Calculated properties

N diffusion along the Σ11 (113)[1-10] symmetric tilt grain boundary in fcc Rh was studied in r2SCAN (remark: this method missed its lab check), where its N_i migration barrier, [1-10] direction equals 0.93 eV and its N_i migration barrier, [33-2] direction equals 0.98 eV.
in-plane N diffusion at the Rh(111)/TiN(111) coincidence interface (Ti-terminated TiN) (16:13 heterointerface supercell, azimuthal angle 13.9°, misfit strain of -0.4% and -0.4% accommodated in TiN) was studied in RPBE (remark: the same calculation in r2SCAN missed its lab check; an idealized interface), where its N_i migration barrier, [-101] direction equals 1.87 eV and its N_i migration barrier, [1-21] direction equals 1.87 eV.
diffusion of N along the (10-11)[1-210] symmetric tilt GB in hcp Ru was studied in RPBE (remark: the same calculation in r2SCAN missed its lab check), where its N_i migration barrier, [1-210] direction equals 0.81 eV and its N_i migration barrier, [10-1-2] direction equals 1.50 eV.